First-principles data

rMS-RPBEl predicts that tetragonal Sr2TeSe2 [#139] (external pressure of 2 GPa) has a mh* (harmonic average over directions) of 0.575 m₀. MACE-MPA-0 (machine-learned potential) predicts that orthorhombic Ni7Pt5 [#47] has a Debye temperature derived from elastic moduli of 335.6 K. DFT-LDA gives orthorhombic Pd2Co [#63] (90-degree spiral spin configuration) a magnetic moment per atom of 0.00 μB/atom. PET-MAD-S 1.6 (machine-learned potential) gives hexagonal NbU2 [#191] a bulk elastic modulus of 132 GPa. PET-OMAD-S (machine-learned potential) predicts that hexagonal PbInSb [#186] (+3% (0001) biaxial strain) has a mean atomic volume of 31.2 A^3/atom. SCAN gives orthorhombic SnPb2S3 [#71] (remark: doubtful: it includes the strain energy of another functional's geometry) a formation energy of -0.55 eV/atom. PET-OMat-S (machine-learned potential) gives Hf3Zr3FeSb2 [P-62m] a bulk elastic modulus of 112 GPa. SevenNet-0 (machine-learned potential) gives orthorhombic BiCN2F [#63] (remark: without LO-TO splitting) an ω_max(Γ) of 1944 cm⁻¹. r²SCAN gives orthorhombic In2AgNaSe4 [#39] a conduction-band effective mass of 0.14 m₀. DFT-LDA gives rhombohedral Al4GaN2As3 [#160] an electronic DOS in a window of about ±0.2 eV centered on the Fermi energy of 0.071 states/eV per atom. HSE gives monoclinic CdZn2Pb3S3Se3 [#8] a formation energy of -0.58 eV/atom. HSE gives triclinic Bi2SbAsS6Se2 [#1] (at the lattice parameters of In2SbAsS6Se2) a mean nearest-neighbor separation of 2.331 Å and a ⟨d⟩ from the Bi site to its 4 NNs of 2.729 Å. r²SCAN predicts that cubic NbZr3N [#221] (remark: doubtful: two programs disagree under PBEsol) has a formation energy of -0.78 eV/atom. r²SCAN predicts that trigonal VTi3C2P2 [#164] has an electronic DOS in a window of about ±0.4 eV centered on the Fermi energy of 0.427 states/eV per atom. HSE gives cubic Mo7W [#225] an electronic DOS in a window of about ±0.2 eV centered on the Fermi energy of 1.038 states/eV per atom. r²SCAN predicts that monoclinic In8Rh4Ru2SrBa [#10] has an electronic DOS in a window of about ±0.4 eV centered on the Fermi energy of 0.554 states/eV per atom. GGA-PBEsol predicts that tetragonal Mo2NbO6 [#136] has a formation energy of -2.22 eV/atom. TASK gives CuGaSi2O6 [R3] a calculated minimum direct band gap of 1.575 eV. r²SCAN predicts that tetragonal BiLaS [#129] (-1.6% (001) biaxial strain) has a strain energy per atom of 8.792 meV/atom and an average in-plane stress (σxx + σyy)/2 (tensile > 0) of -3.143 GPa. HSE06@PBE predicts that orthorhombic CaZrO3 (calcium zirconate) [#63] (at the lattice parameters of SrZrO3) has a calculated bandgap of 5.43 eV. HSE gives tetragonal Mg4CsSbAs2 [#123] a calculated bandgap of 1.57 eV. r²SCAN gives rhombohedral MgLi4P2 [#166] a formation energy of -0.68 eV/atom. HSE gives CdHg3Te4 [I-42m] a mean atomic volume of 35.3 A^3/atom. r2SCAN+rVV10 gives rhombohedral AgCo7Ta4 [#166] (uniaxial [1-100] strain of -3%) an electronic DOS in a window of about ±0.4 eV centered on the Fermi energy of 1.026 states/eV per atom, a spin polarization around the Fermi energy of -1.09 % and a largest atomic spin magnetic moment of 1.671 μ_B. OFR2 gives rhombohedral Sc2SeTe2 [#166] (remark: doubtful: it includes the strain energy of another functional's geometry) a formation energy of -1.44 eV/atom. r²SCAN gives Zr4Ru2NiGa [R-3m] (+1.6% uniaxial strain along [0001]) a mean atomic volume of 17.6 A^3/atom. SCAN gives Y2ScAlO6 [C2/m] a conduction-band effective mass of 0.96 m₀. SCAN predicts that orthorhombic La2MgO4 [#64] has a calculated minimum direct band gap of 3.689 eV. MS-PBEl gives trigonal Al2Cr3HfC2 [#156] a formation energy of -0.13 eV/atom. N12 gives monoclinic Bi2Ba2O5 [#14] (external pressure of 1.5 GPa) a conduction-band effective mass of 0.60 m₀. DFT-LDA predicts that orthorhombic Zr3GeAs [#63] has a calculated bandgap of 0.00 eV. PBEsol+SOC predicts that hexagonal MoMnP2 [#194] has an electronic DOS in a window of about ±0.2 eV centered on the Fermi energy of 0.493 states/eV per atom, a largest atomic spin magnetic moment of 1.526 μ_B and a largest absolute orbital contribution to an atom's magnetic moment of 0.004 μ_B.